Simulation summary

At the SG4 level, Re_Mo (6-fold site) in Mo3C2Si in P6_3/mmc (1/24 substitution) shows a N(E) within ~0.4 eV of E_F of 0.690 states/eV per atom.
At the BLYP level, the (010) surface of Ni3Sb2As2 in P21/c (9.5 Å film) shows a N(E) within ~0.2 eV of E_F of 0.583 states/eV per atom.
According to r2SCAN+rVV10, Ge substituting for As (next to 3 Ir and 6 Zr) in ZrIrAs in P31m (1 in 9) (remark: doubtful: it includes the strain energy of another functional's geometry) has an energy of substitution of -0.10 eV.
At the r2SCAN meta-GGA level, S_Sn in antiperovskite Ca3SnO (1/7 substitution) shows a cell length a of 4.796 Å, an average of the 12 shortest interatomic distances from the doping site of 3.426 Å and a volumetric strain based on volume per atom of -1.296 %.
According to HSE06 hybrid DFT, Sr6TeS4Se in C2/m has a calculated bandgap energy of 2.97 eV.
According to DFT (PBEsol), a (100)-oriented surface of CaO2 in Pna2_1 (film thickness 7.0 Å) has a calculated lowest direct band-gap energy E_dir of 2.901 eV.
At the r2SCAN meta-GGA level, a (101)-oriented surface of Ta2NbO6 in P4_2/mnm (film thickness 8.6 Å) shows an average nearest-neighbour interatomic distance of 1.928 Å, a film thickness measured between the outermost atomic centers of 7.664 Å and a shortest interatomic contact of 1.858 Å.
At the rev-vdW-DF2 level, BaSbSe2F in P2_1/c (remark: doubtful: differences from other cells or methods may come from unequal k-meshes, smearings or other settings) shows a conduction-band effective mass of 0.41 m_0.
At the HSE06 hybrid DFT level, a (100)-oriented surface of ordered SrS0.8Se0.2 in C2/m (film thickness 12.3 Å) shows a surface energy of 1.15 J/m².
According to r2SCAN+D4, neutral Li_i in GaAlBP3 in Cm (36-atom cell, chemical potentials of the pure elements) has an E_form of 0.91 eV.
At the PBEsol+DMFT level, a neutral Fe vacancy in Sr3Ag2Fe2O5S2 in I4/mmm (28-atom cell) (remark: not the ground state) shows a largest long-lived d-shell local moment in the paramagnetic state of 4.074 Bohr magnetons and a largest unscreened (instantaneous) d-shell local moment of 4.187 Bohr magnetons.
According to HISS, KCuS in Pnma (remark: doubtful) has a hole effective mass (harmonic mean over directions) of 1.137 m_0.
According to vdW-DF-cx, a neutral N vacancy (site 2 of 4) in Y4Sc3InN8 in P2/m (32-atom cell, from the pure elements) (remark: doubtful: it includes the strain energy of another functional's geometry) has an E_form of 4.33 eV.
At the DFT (PBEsol) level, a (110)-oriented surface of CrIr5 in Amm2 (film thickness 5.7 Å) (remark: doubtful) shows a N(E) within ~0.2 eV of E_F of 1.086 states/eV per atom, a spin polarisation near the Fermi level of -0.10 % and a largest atomic spin magnetic moment of 1.777 Bohr magnetons.
At the HISS level, a (100)-oriented surface of YTi2Ga2 in I4/mmm (film thickness 4.0 Å) (remark: doubtful) shows a vacuum work function of 3.73 eV.
According to HSE06 hybrid DFT, Mo2Sn2Se5S3 in Pm (remark: doubtful: it includes the strain energy of another functional's geometry) has a ΔH_f of -0.26 eV/atom.
At the r2SCAN meta-GGA level, HfAgCu4 in F-43m shows a N(E) within ~0.4 eV of E_F of 0.422 states/eV per atom.
At the r2SCAN meta-GGA level, Ge substituting for Mg (6-fold site) in Mg2SiO4 in Cmc21 (1 in 20) shows a calculated max. energy gap near E_F of 3.772 eV and a calculated energy gap between occupied and unoccupied states of 3.772 eV. In experiments on undoped Mg2SiO4 (forsterite, Pnma), the band gap is 8.8 eV (298 K, approximate value).
At the r2SCAN meta-GGA level, neutral Bi_Ag in Ag4InBi in F-43m (24-site supercell) shows a calculated energy gap between occupied and unoccupied states of 0.000 eV.
According to optPBE-vdW, MgCu2SiS2Se2 in Fmm2 has a hole effective mass (harmonic mean over directions) of 0.506 m_0, a Hill-averaged shear modulus G_H of 25.57 GPa, a Young's modulus (Voigt–Reuss–Hill average) of 67.65 GPa, a Poisson's ratio (Hill) of 0.323, a longitudinal sound velocity v_l (polycrystalline) of 4.960 km/s and a v_t (polycrystal) of 2.538 km/s.
At the HSE06 hybrid DFT level, CsIBrF in I4/mmm shows a conduction-band effective mass of 0.42 m_0.
At the optPBE-vdW level, Ni_Cr in Mo2CrMn3 in R-3m (1/4 substitution) (remark: doubtful: it includes the strain energy of another functional's geometry) shows an energy of substitution of 0.01 eV.
According to HSE06 hybrid DFT, neutral V_In (site 3 of 5) in In5PAsSb3 in Imm2 (30-site supercell) has a calculated energy gap between occupied and unoccupied states of 0.000 eV.
At the DFT-LDA level, Zr2PdNi3Al2 in P3m1 shows a N(E) within ~0.4 eV of E_F of 0.622 states/eV per atom.